We ran LDA on zinc-blende CdS (+1% biaxial strain parallel to (111)) and found that its energy relative to the unstrained cell is 1.580 meV/atom and its mean in-plane stress, positive in tension is 1.033 GPa.
When trigonal GaBPSb (P3m1) (+3% biaxial strain parallel to (0001)) is calculated with PET-OMAD-S (machine-learned potential), the energy relative to the unstrained cell is 21.62 meV/atom and the mean in-plane stress, positive in tension is 5.828 GPa.
When monteponite (CdO) (ε = +2.4% along [111], all other strain components zero) is calculated with PET-MAD-S 1.6 (machine-learned potential), the energy relative to the unstrained cell is 5.044 meV/atom and the uniaxial stress, positive in tension is 5.143 GPa.
When K2PdBr4 (P4/mmm) (+1% uniaxial strain along [001]) is calculated with PBEsol, the energy relative to the unstrained cell is 0.148 meV/atom and the uniaxial stress, positive in tension is 0.176 GPa.
When fluorite-type PtGa2 (Fm-3m) (-3% biaxial strain parallel to (110)) is calculated with PET-MAD-S 1.6 (machine-learned potential), the energy relative to the unstrained cell is 9.696 meV/atom and the mean in-plane stress, positive in tension is -3.584 GPa.
When zinc-blende AlAs (F-43m) (ε = +4.5% along [001], all other strain components zero) is calculated with LDA, the energy relative to the unstrained cell is 15.60 meV/atom and the uniaxial stress, positive in tension is 4.912 GPa.
When ZB GaAs (sheared by +1.5% between the [110] and [001] axes) is calculated with bond-order (force field), the energy relative to the unstrained cell is 0.764 meV/atom and the shear stress is 0.723 GPa.
When rock-salt NaF (Fm-3m) (+1% biaxial strain parallel to (001)) is calculated with PET-MAD-S 1.6+D3(BJ) (machine-learned potential), the energy relative to the unstrained cell is 1.039 meV/atom and the mean in-plane stress, positive in tension is 1.348 GPa.
When tetragonal SnSi5 (I-4m2) (+1.5% biaxial strain parallel to (001)) is calculated with LDA, the energy relative to the unstrained cell is 4.247 meV/atom and the mean in-plane stress, positive in tension is 2.072 GPa.
We ran GFN1-xTB (tight binding) on face-centered cubic Pd (+2.25% biaxial strain in (001), no Poisson relaxation) and found that its energy relative to the unstrained cell is 15.29 meV/atom and its mean in-plane stress, positive in tension is 5.995 GPa.
We ran r2SCAN on SiSn (P-6m2) (-2.4% biaxial strain in the (0001) plane) and found that its energy relative to the unstrained cell is 16.17 meV/atom and its mean in-plane stress, positive in tension is -4.138 GPa.
We ran PBE+D3 on rock-salt CaS (+1.6% biaxial strain in (111), no Poisson relaxation) and found that its energy relative to the unstrained cell is 4.679 meV/atom and its mean in-plane stress, positive in tension is 2.080 GPa.
When fcc Al (uniaxially strained by -1% along [110]) is calculated with MEAM (force field), the energy relative to the unstrained cell is 0.430 meV/atom and the uniaxial stress, positive in tension is -0.841 GPa.
We ran LDA on antiperovskite Sr3NSb (+1.6% biaxial strain parallel to (111)) and found that its energy relative to the unstrained cell is 5.022 meV/atom and its mean in-plane stress, positive in tension is 1.869 GPa.
When HP3-SiS2 (-4.5% biaxial strain in (001), no Poisson relaxation) is calculated with PBE+D3(BJ), the energy relative to the unstrained cell is 18.81 meV/atom and the mean in-plane stress, positive in tension is -3.573 GPa.
When alpha-quartz SiO2 (+1% biaxial strain parallel to (0001)) is calculated with PBEsol, the energy relative to the unstrained cell is 0.241 meV/atom and the mean in-plane stress, positive in tension is 0.723 GPa.